{"formula": "tetragonal Na2TaNbO6", "sg": "P4/mmm", "xc": "PBEsol", "remark": "doubtful", "reciprocal of the direction-averaged inverse hole effective mass [m_e]": 1.597}
{"formula": "In6Ga6P9SbAs2", "sg": "Pm", "xc": "PBE+D3(BJ)", "remark": "doubtful", "reciprocal of the direction-averaged inverse hole effective mass [m_e]": 0.118}
{"formula": "monoclinic W2MoS3Se3", "sg": "Cm", "xc": "optB86b-vdW", "reciprocal of the direction-averaged inverse hole effective mass [m_e]": 0.738}
{"formula": "monoclinic SnPtS3Se", "sg": "Pm", "xc": "PBE+D3(BJ)", "reciprocal of the direction-averaged inverse hole effective mass [m_e]": 0.396, "Hill-averaged shear modulus G_H [GPa]": 28.83, "Young's modulus E in the Hill approximation [GPa]": 71.10, "Poisson's ratio (Voigt–Reuss–Hill average)": 0.233}